compound & space group & system & theory & remark & isotropic ²⁹Si hyperfine coupling a [MHz] & axial ²⁹Si hyperfine coupling b (A∥ = a + 2b) [MHz] \\
\hline
silicon (Si) & - & gold-hydrogen pair (Au_Si–H_i), charge -1, spin 1/2, about C1 symmetry, nucleus: Si with 4 Si at 2.36 to 2.37 Å, 7.72 Å from the atom with the most spin & PBEsol on HSE06 geometries & the isotropic part lacks core polarization & -25.5 & -3.91 \\
3C-silicon carbide & F-43m, No. 216 & carbon-site vacancy, 3C polytype, charge +1, spin 1/2, about Cs symmetry, nucleus: Si with 4 C at 1.88 to 1.89 Å, 5.44 Å from the atom with the most spin, mean of 4 alike & r²SCAN on HSE06 geometries & the isotropic part lacks core polarization & -10.8 & -1.29 \\